Calculated properties

Crystal & System & Functional & Remark & Excess energy over the rutile-type (P42/mnm) bulk crystal [meV per cation] \\
\hline
free-standing (001)-cut slab of Pbca TiO2 (brookite) containing 2 layers of metal atoms & indices in the a, b, c = 9.2, 5.4, 5.1 Å setting, adsorbate-free & HSE06 on r2SCAN+rVV10 geometries & not checked against measurements; the film left that phase as it relaxed, and what it became depends on the search; these methods wrongly put other TiO2 phases below rutile & 349.1 \\